Ba₂AuInO₄ (P4/mmm, No. 123)
functional: MACE-MPA-0 (machine-learned potential)
elastic constant C11: 139.1 GPa
elastic constant C12: 45.11 GPa
elastic constant C13: 42.22 GPa
elastic constant C33: 152.2 GPa
elastic constant C44: -5.37 GPa

VRh (Pm3̄m, No. 221)
functional: MACE-MPA-0 (machine-learned potential)
remark: doubtful: the cell is unstable against strain in DFT
elastic constant C11: 55.86 GPa
elastic constant C12: 203.4 GPa
elastic constant C44: 76.00 GPa

La2ScAlO6 (P-6m2)
functional: DFT (PBEsol)
remark: doubtful: the cell is unstable against strain in DFT
elastic constant C11: 166.7 GPa
elastic constant C12: 112.4 GPa
elastic constant C13: 48.26 GPa
elastic constant C33: 344.4 GPa
elastic constant C44: -298.3 GPa

LaAgZnSb₂ (P3m1, No. 156)
functional: SOGGA
remark: doubtful: the cell is unstable against strain in DFT
elastic constant C11: 106.9 GPa
elastic constant C12: 48.71 GPa
elastic constant C13: 45.54 GPa
elastic constant C33: 93.82 GPa
elastic constant C44: -44.25 GPa

CaZnO₂ (P4̄m2, No. 115)
functional: DFT-LDA
remark: doubtful: the cell is unstable against strain in DFT
elastic constant C11: 193.4 GPa
elastic constant C12: 223.0 GPa
elastic constant C13: 79.36 GPa
elastic constant C33: 69.99 GPa
elastic constant C44: 16.34 GPa

CsNaSn2Sb2 (P-3m1)
functional: SevenNet-l3i5 (machine-learned potential)
elastic constant C11: 21.97 GPa
elastic constant C12: 21.81 GPa
elastic constant C13: 8.68 GPa
elastic constant C33: 20.10 GPa
elastic constant C44: 5.43 GPa

Mg₃PtZn₂ (P4/mmm, No. 123)
functional: MACE-MPA-0 (machine-learned potential)
elastic constant C11: 59.07 GPa
elastic constant C12: 64.14 GPa
elastic constant C13: 50.92 GPa
elastic constant C33: 73.43 GPa
elastic constant C44: 45.88 GPa

SrPtPdGa₂ (I4̄m2, No. 119)
functional: PET-OMAD-S (machine-learned potential)
remark: doubtful: it relaxed to a cell whose proportions differ from the given one's by over 8%
elastic constant C11: 97.58 GPa
elastic constant C12: 31.05 GPa
elastic constant C13: 76.00 GPa
elastic constant C33: 100.6 GPa
elastic constant C44: 35.21 GPa

ScNaTe₂ (R3m, No. 160)
functional: DFT (PBEsol)
remark: doubtful: the cell is unstable against strain in DFT
elastic constant C11: 55.98 GPa
elastic constant C12: 19.76 GPa
elastic constant C13: 18.12 GPa
elastic constant C33: 71.61 GPa
elastic constant C44: -9.39 GPa

LuGa4AlP6 (P3m1)
functional: PET-OMat-S (machine-learned potential)
elastic constant C11: 112.3 GPa
elastic constant C12: 55.63 GPa
elastic constant C13: 37.22 GPa
elastic constant C33: 151.2 GPa
elastic constant C44: -73.73 GPa

CsHgBiF₆ (P3, No. 143)
functional: SevenNet-l3i5 (machine-learned potential)
elastic constant C11: 60.33 GPa
elastic constant C12: 36.12 GPa
elastic constant C13: 31.23 GPa
elastic constant C33: 103.2 GPa
elastic constant C44: -18.35 GPa

TaPtAl (F-43m)
functional: EAM (force field)
elastic constant C11: 57.05 GPa
elastic constant C12: 98.29 GPa
elastic constant C44: -52.92 GPa